Simulation summary

* CaSeO4 in P6222: HSE06@PBE calculated lowest direct band-gap energy E<sub>dir</sub> 5.917 eV
* MoSTe in #160: optB88-vdW calculated lowest direct band-gap energy E<sub>dir</sub> 1.274 eV
* Al<sub>3</sub>GaP<sub>4</sub> in #215, -1.5% uniaxial strain parallel to [001]: HSE06@PBE calculated lowest direct band-gap energy E<sub>dir</sub> 2.163 eV
* ScTaO<sub>4</sub> in #115, lattice fixed to that of YTaO<sub>4</sub>: DFT-HSE06 calculated lowest direct band-gap energy E<sub>dir</sub> 4.080 eV
* SnSiO<sub>4</sub> in #30: HSE06@PBE calculated lowest direct band-gap energy E<sub>dir</sub> 4.351 eV
* Ge<sub>3</sub>Si<sub>3</sub>N<sub>8</sub> in #44, +2.25% (100) biaxial strain: DFT-PBEsol calculated lowest direct band-gap energy E<sub>dir</sub> 2.075 eV
* 4H-SiC in #186, uniaxial ε_[0001] = +3%, ε<sub>⊥</sub> = 0: GFN1-xTB (tight binding) calculated lowest direct band-gap energy E<sub>dir</sub> 3.050 eV; vs measured: unstrained SiC (cubic, F-43m): smallest direct gap 6.0 eV (300 K)
* Ba<sub>2</sub>ZrTiO<sub>6</sub> in #225, +1% uniaxial strain parallel to [110]: DFT-PBE calculated lowest direct band-gap energy E<sub>dir</sub> 2.213 eV